Q: What does DFT (PBEsol) give for a 2D form of PtSnNbSe6?
A: The formation enthalpy is -0.45 eV/atom.

Q: What does PET-OMAD-S (machine-learned potential) give for the (010) SnCuAg2 surface (No. 11) (t_film = 6.8 Å)?
A: The surface energy per unit area is 0.85 J/m2.

Q: What does PBE+D3(BJ) give for SnZrSe4 (No. 10)?
A: The mean interlayer spacing ⟨d⟩ is 5.976 Å.

Task: estimate the r2SCAN meta-GGA result for neutral antisite zinc on the zirconium sublattice in C15 Zn2Zr (24-atom host supercell).
Answer: density of states N(E) averaged over approximately E_F ± 0.4 eV 0.728 states/eV per atom

Q: What does DFT-LDA give for tin monoarsenide (SnAs) (No. 139)?
A: The theoretical bandgap is 0.00 eV.

Task: estimate the DFT (PBEsol) result for TlPb (R-3m).
Answer: density of states N(E) averaged over approximately E_F ± 0.2 eV 0.438 states/eV per atom and ⟨v_F⟩ 11.80 10⁵ m/s

Task: estimate the MS2 result for carbon at the nitrogen position in calcium subnitride (Ca2N) (No. 166) (with 25% carbon).
Answer: density of states N(E) averaged over approximately E_F ± 0.4 eV 0.386 states/eV per atom

Q: What does r2SCAN meta-GGA give for a 2D form of ordered SnMg0.5Cd0.5O2 (remark: doubtful)?
A: The E_vac − E_VBM is 5.68 eV.

Task: estimate the PBE+D3(BJ) result for a sheet of InGaSSe (P3m1) (1 layer).
Answer: electron effective mass m* 0.20 m_e

Task: estimate the HSE06 hybrid DFT result for a 2D form of SnPb3O4 (No. 6) (thickness of 2 layers).
Answer: theoretical smallest valence-to-conduction band gap at the same k-point 2.462 eV

Task: estimate the DFT (PBEsol) result for the (11-20) NiRu2 surface (No. 164) (t_film = 3.9 Å).
Answer: mean NN distance 2.419 Å, vertical distance between the film's topmost and bottommost nuclei 2.405 Å and minimum interatomic distance 2.296 Å

Q: What does PET-OMat-S (machine-learned potential) give for Cd6SeSTe4 (No. 8)?
A: The polycrystalline shear wave velocity is 1.614 km/s and the θ_D^el is 167.5 K.